Computed values

According to SevenNet-l3i5 (machine-learned potential), HfO9Sr3Ti2 [P4/mmm] has a formation enthalpy of -3.2 eV per atom.

At the GGA-PBEsol level, GeNi2Pt2Si3 [Pm] (uniaxial [100] strain of +2%, laterally clamped) shows a DOS within ~0.2 eV of E_F of 0.260 states/eV per atom, an E(ε) − E(0) of 4.375 meV atom⁻¹ and a uniaxial stress (+ tensile, − compressive) of 5.490 GPa.

At the GGA-PBEsol level, O7ScSi2Y [C2] (ε_biax = +1% in the (010) plane) shows an E(ε) − E(0) of 1.923 meV atom⁻¹ and an average of the two in-plane principal stresses (tension taken as positive) of 2.583 GPa.

According to GGA-PBE, Al2As3Ga [P3m1] has a calculated energy gap of 0.9 eV.

According to SevenNet-l3i5 (machine-learned potential), trihafnium tetranitride [I-43d] (ε_biax = +2.4% in the (001) plane) has a volume per atom of 16 Å^3/atom.

According to r²SCAN+D3(BJ), CdTe4Zn3 [P-43m] has a calculated energy gap of 1.6 eV.

At the SevenNet-0 (machine-learned potential) level, YLuO3 [P-3m1] shows a polycrystalline shear modulus in the Voigt-Reuss-Hill approximation of 40.17 GPa, an E_VRH of 110.9 GPa, a stiffness matrix element C11 of 248.3 GPa, a stiffness matrix element C12 of 148.8 GPa, a stiffness matrix element C13 of 108.2 GPa and a stiffness matrix element C33 of 187.0 GPa.

According to PBE+U, Mg3TlNiO6 [R-3c] has a net spin moment of 0.1 μB per atom.

At the PBE+D3(BJ) level, HfZrS2Se2 [Pm] (+0.8% uniaxial strain along [010]) (remark: without LO-TO splitting) shows a highest Γ-point phonon frequency of 304 cm^-1.

At the PET-MAD-S 1.6 (machine-learned potential) level, F8GePb2Sn [P4mm] (remark: doubtful: it includes the strain energy of another functional's geometry) shows a formation enthalpy of -2.4 eV per atom.

At the GGA-PBE level, Co3Fe4Ni [Cmmm] shows a formation enthalpy of 0.0 eV per atom.

At the GGA-PBE level, Al2P3Tl [I-4m2] shows a stiffness matrix element C13 of 52.12 GPa, a stiffness matrix element C33 of 100.2 GPa, a stiffness matrix element C44 of 48.92 GPa, a Poisson's ratio ν_H in the Hill approximation of 0.269, a polycrystalline longitudinal sound velocity of 5.344 km s⁻¹ and a speed of sound (shear waves, polycrystal) of 3.005 km s⁻¹.